DFT results

- glassy InGaZnO$_4$, O atom (bonded to 2 Ga and 1 Zn; 2.68 Å from the defect) at interstitial H (charge -1; as a hydroxyl; nearest metals Ga at 2.3 Å, Ga at 2.4 Å, Ga at 2.7 Å, Zn at 2.7 Å and Zn at 2.7 Å): HSE06 on r²SCAN geometries (remark: such values missed their lab check; a learned potential made the glass; the structure isn't a minimum in HSE06; it may ionize in a larger cell; metals trap two of the electrons, and in HSE06 such forms are almost never as stable as charge +1; includes a lasting rearrangement of the glass) C_Q (e²qQ/h) of ¹⁷O 4.77 MHz
- a-In–Ga–Zn–O with cation ratio In:Ga:Zn = 1:3:6, O atom (bonded to 1 In, 1 Ga and 2 Zn; 2.59 Å from the defect) at an O vacancy holding one H (charge -1; as H on metal; the missing O was bonded to 1 Ga and 3 Zn; nearest metals Ga at 1.7 Å, Zn at 2.0 Å, Zn at 2.7 Å, Zn at 3.1 Å and Zn at 3.2 Å): LAK on r²SCAN geometries (remark: such values missed their lab check; a learned potential made the glass; it may ionize in a larger cell; metals trap two of the electrons, and in HSE06 such forms are almost never as stable as charge +1; the sign means little, as η is near 1) C_Q (e²qQ/h) of ¹⁷O -2.61 MHz
- amorphous In-Ga mixed oxide with a molar In-to-Ga ratio of 1:5, O atom (bonded to 3 Ga at 1.80 to 1.98 Å), defect-free, quenched sample 1: r2SCAN (remark: such values missed their lab check; a learned potential made the glass) C_Q (e²qQ/h) of ¹⁷O 5.35 MHz, quadrupolar asymmetry parameter η$_Q$ 0.68
- a-In–Ga–Zn–O with cation ratio In:Ga:Zn = 1:1:4, O atom (bonded to 4 Zn at 1.92 to 2.07 Å), defect-free, quenched sample 4: LAK on r²SCAN geometries (remark: such values missed their lab check; a learned potential made the glass) C_Q (e²qQ/h) of ¹⁷O 1.19 MHz
- amorphous In-Ga-Zn oxide (In:Ga:Zn = 5:1:3), O atom (bonded to 3 In and 1 Ga at 1.85 to 2.40 Å), defect-free, quenched sample 1: r2SCAN (remark: such values missed their lab check; a learned potential made the glass) C_Q (e²qQ/h) of ¹⁷O 2.57 MHz, quadrupolar asymmetry parameter η$_Q$ 0.24
- amorphous In-Ga mixed oxide with a molar In-to-Ga ratio of 1:1, O atom (bonded to 2 In and 2 Ga at 1.91 to 2.29 Å), defect-free, quenched sample 1: r²SCAN with semicore states (remark: such values missed their lab check; a learned potential made the glass) C_Q (e²qQ/h) of ¹⁷O -2.71 MHz
- a-In–Ga–Zn–O with cation ratio In:Ga:Zn = 10:1:1, O atom (bonded to 3 In and 1 Zn at 1.95 to 2.38 Å), defect-free, quenched sample 4: HSE06 on r²SCAN geometries (remark: such values missed their lab check; a learned potential made the glass) C_Q (e²qQ/h) of ¹⁷O 2.63 MHz
- a-In–Ga–Zn–O with cation ratio In:Ga:Zn = 4:2:3, O atom (bonded to 1 In, 1 Ga and 2 Zn; 2.70 Å from the defect) at interstitial H (charge -1; as H on metal; nearest metals In at 1.8 Å, In at 2.1 Å, Zn at 2.5 Å, Ga at 2.5 Å and Zn at 3.2 Å): r2SCAN (remark: such values missed their lab check; a learned potential made the glass; usually not the lowest form at this charge) C_Q (e²qQ/h) of ¹⁷O -4.74 MHz, quadrupolar asymmetry parameter η$_Q$ 0.51
- amorphous In-Ga-Zn oxide (In:Ga:Zn = 3:1:2), O atom (bonded to 2 In and 1 Zn at 1.93 to 2.14 Å), defect-free, quenched sample 3: LAK on r²SCAN geometries (remark: such values missed their lab check; a learned potential made the glass) C_Q (e²qQ/h) of ¹⁷O 2.50 MHz
- a-In–Ga–Zn–O with cation ratio In:Ga:Zn = 5:1:6, O atom (bonded to 2 In, 1 Ga and 1 Zn; 2.89 Å from the defect) at an O vacancy holding two H (charge +2; as one H on metal and a hydroxyl; the missing O was bonded to 1 In, 1 Ga and 1 Zn; nearest metals Zn at 1.7 Å, Ga at 2.0 Å, In at 2.8 Å, Zn at 3.3 Å and Zn at 3.3 Å): HSE06 on r²SCAN geometries (remark: such values missed their lab check; a learned potential made the glass) C_Q (e²qQ/h) of ¹⁷O 3.31 MHz
- a-In–Ga–Zn–O with cation ratio In:Ga:Zn = 2:1:1, O atom (bonded to 1 In and 2 Ga at 1.89 to 2.17 Å), defect-free, quenched sample 5: HSE06 on r²SCAN geometries (remark: such values missed their lab check; a learned potential made the glass) C_Q (e²qQ/h) of ¹⁷O 5.93 MHz
- amorphous In-Ga oxide (In:Ga = 2:1), O atom (bonded to 4 In; 3.92 Å from the defect) at an O vacancy holding one H (charge +1; as H on metal; the missing O was bonded to 2 In and 1 Ga; nearest metals In at 2.0 Å, In at 2.1 Å, Ga at 2.8 Å, In at 3.1 Å and Ga at 3.2 Å): LAK on r²SCAN geometries (remark: such values missed their lab check; a learned potential made the glass; includes a lasting rearrangement of the glass; the sign means little, as η is near 1) C_Q (e²qQ/h) of ¹⁷O -2.66 MHz
- a-In–Ga–Zn–O with cation ratio In:Ga:Zn = 1:2:1, O atom (bonded to 1 In and 2 Ga; 3.54 Å from the defect) at an O vacancy holding one H (charge -1; as H on metal; the missing O was bonded to 1 Ga and 3 Zn; nearest metals Zn at 1.7 Å, Zn at 1.8 Å, Zn at 2.3 Å, Ga at 2.8 Å and In at 3.5 Å): HSE06 on r²SCAN geometries (remark: such values missed their lab check; a learned potential made the glass; metals trap two of the electrons, and in HSE06 such forms are almost never as stable as charge +1) C_Q (e²qQ/h) of ¹⁷O 6.00 MHz
- amorphous Ga-Zn oxide (Ga:Zn = 2:1), O atom (bonded to 2 Ga and 1 Zn; 3.06 Å from the defect) at an O vacancy holding two H (charge 0; as two H on metals; the missing O was bonded to 3 Ga; nearest metals Ga at 1.6 Å, Ga at 2.2 Å, Ga at 3.1 Å, Zn at 3.2 Å and Ga at 3.3 Å): HSE06 on r²SCAN geometries (remark: such values missed their lab check; a learned potential made the glass; the sign means little, as η is near 1) C_Q (e²qQ/h) of ¹⁷O 5.50 MHz
- amorphous In-Zn mixed oxide with a molar In-to-Zn ratio of 5:1, O atom (bonded to 4 In at 2.15 to 2.31 Å) (the higher in coupling of 2 such), defect-free, quenched sample 1: r²SCAN with semicore states (remark: such values missed their lab check; a learned potential made the glass) C_Q (e²qQ/h) of ¹⁷O 2.85 MHz
- amorphous Ga-Zn mixed oxide with a molar Ga-to-Zn ratio of 1:1, O atom (bonded to 2 Ga and 1 Zn; 2.53 Å from the defect) at an O vacancy holding two H (charge 0; as two H on metals; the missing O was bonded to 2 Ga and 2 Zn; nearest metals Ga at 1.9 Å, Zn at 2.3 Å, Zn at 2.7 Å, Zn at 3.0 Å and Ga at 3.0 Å): LAK on r²SCAN geometries (remark: such values missed their lab check; a learned potential made the glass) C_Q (e²qQ/h) of ¹⁷O 4.31 MHz